formula, symmetry, method, CIELAB lightness, a* (CIELAB colour), b* value, metric chroma C*ab
Ba₂Ir₃Al₉, Cmcm, r²SCAN, 74, 0.00, -1, 1
BaCu₄Al₈, I4/mmm, r²SCAN, 85, 0.00, -4, 4
Sr₂Pd₄AuBi₃, P-4m2, r2SCAN+rVV10, 77, 0.00, 11, 11
TbCu4Ag, F-43m, r²SCAN, 82, -4, 7, 8
LiSr₂Pt₄Ge₃, P-4m2, r²SCAN, 75, 0.00, 10, 10
Ti₅Cu, P-62m, r²SCAN, 82, 0.00, 5, 5
ZrNbPt4, C2/m, r²SCAN, 75, -1, -4, 4
KRh₂Se₄, P2/m, r2SCAN+rVV10, 67, -2, -3, 4
Y8PtGa2, C2/m, r²SCAN, 78, 2, 5, 6
Y₄BiAs₂Te, P2/m, r2SCAN+rVV10, 64, 2, -3, 4
ZrPdPtIn, F-43m, r²SCAN, 70, -4, 8, 9
YRuZn, Pnma, r²SCAN, 83, 0.00, 0.00, 1
Zr₆IrGe₂, P-62m, r²SCAN, 78, -2, 2, 3
MoRu₃, Pmm2, r²SCAN, 85, 0.00, -2, 2
MgRh6Ir, Fm-3m, r²SCAN, 92, -1, 5, 5
Sc2MgRh4In, R-3m, r²SCAN, 75, 0.00, 5, 5
ZrSnSb, P4/nmm, r²SCAN, 75, 0.00, -3, 3
Mn2ScO6, P-31m, r2SCAN+U, 51, -1, -8, 8
MoCr₄Ga, F-43m, r²SCAN, 83, -4, 0.00, 4
BaPtSn₂, Cmcm, r²SCAN, 72, 0.00, 1, 1
HfPt2Al3, Pmc21, r²SCAN, 81, -1, 2, 2
Ba2ZnIn4Al3, P-4m2, r²SCAN, 82, 0.00, -3, 3
Zr₃TiO, Pm-3m, r²SCAN, 82, -1, 2, 2
Sc₂RhAu, P4/mmm, r²SCAN, 69, 11, 16, 19
FeIrGa, P-62m, r²SCAN, 79, 1, 0.00, 1
Hf₃NbRu₂, P4/mmm, r²SCAN, 79, 1, 7, 7
Sm2ReC2, Pnma, r²SCAN, 72, -3, 4, 5
Mg₃ZrRh₃, Cmmm, r²SCAN, 77, 2, 3, 3
InGa₆Sn₂, C2/m, r²SCAN, 91, 0.00, 0.00, 1
Sc₂ZrRh₃Si₃, Amm2, r²SCAN, 74, 2, -2, 2
Y₄MgAgZn₂, R-3m, r²SCAN, 76, -1, 3, 3
Y₈CTe₄S₃, R-3m, r²SCAN, 65, 2, 13, 13